Simulation summary

crystal; symmetry; system; functional; remark; result; measured
tetragonal perovskite PbTiO₃; -; Sr replacing Pb, site fraction 1/8; HSEsol; -; "theoretical widest gap near the Fermi level 2.828 eV; theoretical gap between filled and empty levels 2.828 eV"; -
SrIn2SnO6; -; (11-20) film, about 11 Å thick (on the ordered crystal's own axes), with S for the outermost O; HSEsol; -; electron affinity 4.53 eV; -
orthorhombic Zn₇Se₆Te; Imm2; neutral Cu at an interstitial site, 28-atom host supercell, chemical potentials taken from the elemental phases; r2SCAN; -; defect formation energy 2.70 eV; -
(100) monoclinic MgGaAs surface; C2; 7.4 Å thick layer; PBEsol; -; electron affinity 4.43 eV; -
orthorhombic PbCd₃SSe₃; Pmm2; Sn replacing Pb, site fraction 1/4; r²SCAN+rVV10; doubtful: it includes the strain energy of another functional's geometry; substitution energy 0.56 eV; -
orthorhombic CdHg₃ZnTe₅; Imm2; -; PBEsol; -; bulk modulus 43 GPa; -
(101̄0) hexagonal Y₃PtZn₃Si₂ surface; P6̄2m; 5.9 Å thick layer; PET-OMAD-S (machine-learned potential); -; surface energy 1.51 J/m²; -
tetragonal TaIrCoAl; P4mm; neutral Al vacancy defect, 32-atom host supercell, chemical potentials taken from the elemental phases; r²SCAN+rVV10; -; defect formation energy 3.94 eV; -
BaMo3Se3; P63/m; -; PET-OMAD-S (machine-learned potential); -; volume 21.9 Å³ per atom; -
tetragonal FePt₂Ni; I4̄m2; -; MS-B86bl; -; net moment 1.17 μB per atom; -
3R-GaSe; -; Na replacing Ga (site 1 of 2), site fraction 1/14; LDA; doubtful: it includes the strain energy of another functional's geometry; substitution energy 0.57 eV; -
(100) tetragonal Ir₃CuZn₄ surface; I4/mmm; 8.4 Å thick layer; r²SCAN+SOC; -; density of states within about 0.2 eV of the Fermi level 0.522 states/eV per atom; -
monoclinic InAlAsSb; Pm; P replacing Sb (next to 1 Al and 3 In), site fraction 1/6; r²SCAN0; -; "theoretical widest gap near the Fermi level 2.058 eV; theoretical gap between filled and empty levels 2.058 eV"; -
LiCuIn2S4; I-4; Ni substituting for Cu, 1 in 4; HSE06; -; "theoretical widest gap near the Fermi level 1.470 eV; theoretical gap between filled and empty levels 1.470 eV; net spin moment of the cell 1 μB; largest spin moment on one atom 0.939 μB"; -
hexagonal CsKS₂; P6̄2m; -; PBEsol; -; mean electron mass 0.53 electron masses; -
Mg3ZnAl3; P63/m; (10-11) surface, 7.7 Å film; vdW-DF2; -; work function 4.17 eV; -
(0001) rhombohedral Sc₄Co₂Au surface; R3̄m; 21.3 Å thick layer; PBEsol; -; density of states within about 0.2 eV of the Fermi level 0.620 states/eV per atom; -
SiO2; Cmc21; -; LDA; doubtful: it includes the strain energy of another functional's geometry; energy of formation -3.13 eV per atom; SiO2 (α-quartz): formation enthalpy = -910.7 kJ/mol (298 K, assessed for consistency with phase equilibria)
(100) tetragonal FePt₂Ga surface; I4/mmm; 7.8 Å thick layer; r2SCAN; doubtful; spin polarisation near the Fermi level -50.59 %; -
tetragonal AlBN₂; P4̄m2; -; r2SCAN; -; theoretical smallest direct gap 3.691 eV; -
Sc4GeC2Bi; P-6m2; P substituting for C, 1 in 8; vdW-DF2; doubtful: it includes the strain energy of another functional's geometry; substitution energy -0.46 eV; -
hexagonal In₄Se₃S; P6₃mc; Cl replacing S, site fraction 1/6; r²SCAN+D4; -; substitution energy 0.88 eV; -
monoclinic SrY₃Pd₄; Cm; -; PET-MAD-S 1.6 (machine-learned potential); -; volume 23.4 Å³ per atom; -
B20 PtAl; P213; Ru substituting for Pt, 1 in 16; rev-vdW-DF2; -; density of states within about 0.4 eV of the Fermi level 0.329 states/eV per atom; -
orthorhombic In₃Ga₃As₄Sb₂; Pmm2; P replacing Sb (next to 4 In), site fraction 1/4; r²SCAN+D3(BJ); -; substitution energy -0.57 eV; -
orthorhombic La₂Ir₃CuAl₄; C222; Ga replacing Al (site 2 of 3), site fraction 1/12; optB88-vdW; doubtful: it includes the strain energy of another functional's geometry; substitution energy 0.56 eV; -
hexagonal WMo₃Ru₄; P6̄m2; -; PBEsol; -; energy of formation 0.08 eV per atom; -
hexagonal In₇Sn₃; P6₃mc; -; PBEsol; -; density of states within about 0.4 eV of the Fermi level 0.518 states/eV per atom; -
C15 TaV₂; Fd3̄m; -; optB88-vdW; -; density of states within about 0.4 eV of the Fermi level 1.331 states/eV per atom; -
Sn3GeS3Se5; Pm; -; r²SCAN+D3(BJ); -; "lattice constant a 6.418 Å; lattice constant b 3.712 Å; lattice constant c 12.24 Å"; -
(100) orthorhombic GaAl₂PAs₂ surface; Immm; 3.6 Å thick layer; vdW-DF-cx; doubtful: it includes the strain energy of another functional's geometry; surface energy 0.69 J/m²; -
(101̄0) rhombohedral Sc₄Rh₂CuZn surface; R3̄m; 6.6 Å thick layer; MACE-MPA-0 (machine-learned potential); -; surface energy 1.38 J/m²; -